Simulation summary

Formula	Case	Method	Remark	Core-level Ga 2p3/2 binding-energy shift (relative to Ga bonded to 3 C in gaseous GaEt3) [eV]
bare non-crystalline InGaZnO4	Ga atom (bonded to 2 C, and to O of the surface) of intact adsorbed GaEt3, areal coverage of 0.86 per square nanometer	PBEsol ΔSCF on r2SCAN+rVV10 geometries	not checked against measurements; one small patch, and a learned potential made the glass; partly dissociated, with a bond stretched by over 18%; at best metastable, as a reacted form is lower	0.10